Computed values

| Crystal | Symmetry | Case | Method | Energy relative to the unstrained cell [meV/atom] | Mean in-plane stress, positive in tension [GPa] |
|---|---|---|---|---|---|
| Mg6ZnO7 | I4/mmm | +1.6% biaxial strain in the (110) plane | r2SCAN | 4.537 | 4.944 |
| MgHgTe2 | P-4m2 | +0.5% biaxial strain in the (001) plane | vdW-DF3-opt1 | 0.183 | 0.172 |